First-principles data

Task: estimate the optB86b-vdW on r²SCAN geometries result for a Re interstitial in NiSi2 (No. 225) (remark: not checked against measurements).
Answer: E_sol(Re) vs. bulk Re 0.92 eV

Q: What does TASK on r²SCAN geometries give for Zn2SnO4 (P4122) doped with Mo on 3.12% of the Zn sites (7.7×10²⁰ cm⁻³) (dopants: neutral and periodic, site neighbors: 6 O, lattice: undoped r2SCAN, SOC: off) (remark: not checked against measurements; one dopant per cell can't show mixed charge states)?
A: The number of free electrons per dopant atom is 1.

Task: estimate the LAK on r²SCAN geometries result for an O atom (neighbours Ga at 1.82 Å (which has 4 O), Ga at 2.07 Å (4 O), In at 2.12 Å (6 O); 3.53 Å from the defect) at an O vacancy holding one H (charge -1; as H on metal; the missing O was bonded to 1 In, 1 Ga and 2 Zn; nearest metals Zn at 1.3 Å, Ga at 1.9 Å, Zn at 1.9 Å, In at 2.6 Å and Ga at 3.2 Å) in amorphous InGaZnO4 (cooled at 3 K/ps) (remark: such values missed their lab check; a learned potential made the glass; it may ionize in a larger cell; metals trap two of the electrons, and in HSE06 such forms are almost never as stable as charge +1).
Answer: electric quadrupole coupling constant C_Q of the O-17 nucleus 1.58 MHz and asymmetry parameter η of the electric field gradient tensor 0.11

Q: What does HSE06 give for the N–N complex (N_O–N_O) in m-HfO2 (O sites with 4 Hf ligands, mean bond length 2.20 Å, and 4 Hf ligands, mean bond length 2.20 Å, net spin moment 1 μB when the charge is -1 and 0 μB when it is -2, metastable geometry at charge -2) (remark: one charge is never the lowest (negative U); the pair isn't bound at some charges; such values missed their lab check)?
A: The PL band width W(0 K) for electron capture by the -1 state is 0.53 eV.

Task: estimate the r2SCAN result for the Ge–P complex (Ge_Ga–P_N) in GaN (charge +1, Cs symmetry, local vibrational mode: the highest of 3, mainly a stretch of Ge-P, in a phonon gap) (remark: its lab check passed, but had no case like this).
Answer: harmonic frequency 500 cm^-1

Q: What does PBEsol give for the band of the Si-O stretch of OH bonded to Si (mixed with the bend of OH bonded to Si; motion of the slab's own bonds; the higher in wavenumber of 2 such; 2 modes per cell) at the reacting site after the step O-H* + SiMe3(OMe) → O-SiMe2(OMe)* + CH4 on α-cristobalite SiO2(101) with 4.9 single silanols per nm² (1.6 nm² cell) (remark: not checked against measurements; the product may have lower forms)?
A: The IR band intensity per simulation cell (electric field along the surface normal) is 7.6 km/mol.

Task: estimate the PBEsol ΔSCF on r²SCAN+rVV10 geometries result for a surface Ru atom (bonded to 3 H and 9 Ru, and to Al of the adsorbate; 0.1 Å above the adsorbate-free surface's top heavy atom) beside intact adsorbed Al(NMe2)3 on Ru(0001)-(1×1)-H with H in all fcc hollows (at a coverage of 0.99/nm²) (remark: its lab check passed, but had no case like this; a bond of the surface opens).
Answer: EB(Ru 3d5/2) (EF = 0, calibrated to one experimental line) 279.81 eV and ruthenium 3d5/2 core-electron binding energy shift (ΔCEBE) from the same level in the substrate -0.18 eV

Q: What does PBEsol give for antipolar Pbca-HfO2 with 6.25% of the host cations replaced by barium and 3.12% of the oxygen sites left vacant to compensate (in-plane cell vectors of the polar phase's (001) plane scaled by +2% biaxial strain, own orientation of lowest energy, one special quasi-random Hf30Ba2O62 cell) (remark: not checked against measurements)?
A: The shortest cell edge in the pseudocubic setting is 4.937 Å, the median of the three pseudocubic lattice parameters is 5.117 Å and the longest pseudocubic lattice parameter is 5.379 Å.

Task: estimate the HSE06 on r²SCAN geometries result for an In atom (bonded to 4 O; 3.06 Å from the defect) at an O vacancy (charge +2; the missing O was bonded to 2 In and 1 Ga; nearest metals Ga at 2.1 Å, In at 2.5 Å, In at 2.7 Å, In at 3.1 Å and In at 3.2 Å) in amorphous In-Ga-O with In:Ga = 3:1 (remark: such values missed their lab check, which had only other elements; a learned potential made the glass).
Answer: ¹¹⁵In quadrupolar coupling constant C_Q -241 MHz

Task: estimate the rev-vdW-DF2 result for the band of the Si-N stretch of NH2 bonded to Si (the lower in wavenumber of 2 such; 2 modes per cell) at the reacting site after the step N-H* + SiMe3(NMe2) → N-SiMe3* + HNMe2 on Si3N4 (amorphous, surface NH2: 4.3 nm⁻², surface NH: 4.3 nm⁻²) (1.2 nm² per periodic cell) (remark: not checked against measurements; one small patch, and a learned potential made the glass; the product may have lower forms).
Answer: IR band intensity per simulation cell (electric field along the surface normal) 3.0 km/mol

Q: What does LAK on r²SCAN geometries give for InAlP2 (P-4m2) with Te replacing 6.25% of the P atoms, i.e. 1.4×10²¹ Te atoms per cm³ (neutral dopants arranged periodically in an ordered alloy, fixed undoped r2SCAN cell, without spin-orbit interaction) (remark: not checked against measurements)?
A: The undoped-host energy of the Γ–Z conduction valley 0.21 of the way from Γ toward Z, measured from the CBM is 0.137 eV, the doped-minus-undoped energy of the conduction valley at 0.21 of the way from Γ to Z relative to the conduction band edge is 0.042 eV, the separation of the R conduction valley above the conduction band edge in the pristine host is 0.324 eV and the Δ(ER − E_CBM) of the conduction valley at R on doping is 0.045 eV.

Task: estimate the r2SCAN result for the C–vacancy complex (C_Si–V_Ge) in zinc-blende SiGe (alloy with ordered site occupancy, spin-only moment 0 μ_B at charge state 0, 1 μ_B at charge state -1) (remark: the same atoms are lower as another defect; the spin is unsure; may be a broken-symmetry spin state; the carrier changes its orbital on the way; from an extrapolated curve; such barriers missed their lab check, and real ones can be far lower).
Answer: classical e⁻ capture barrier (CCD curve crossing, q_initial = 0) 0.11 eV, Marcus barrier for electron capture in charge state 0 0.07 eV and Marcus activation energy for hole capture by the defect in charge state -1 0.00 eV